Simulation summary

When trigonal F6Rb3Rh [No. 164] is calculated with PBEsol, the formation energy from the elements is -2.33 eV/atom. When PbSn3Se4 [Cmmm] is calculated with r2SCAN, the formation energy from the elements is -0.47 eV/atom. When tetragonal Al5Ni4Ru [No. 123] is calculated with GAM (remark: doubtful: it includes the strain energy of another functional's geometry), the formation energy from the elements is -0.66 eV/atom. We ran SevenNet-l3i5 (machine-learned potential) on rhombohedral Ca7O12Ru2Zn [No. 155] and found that its formation energy from the elements is -2.26 eV/atom.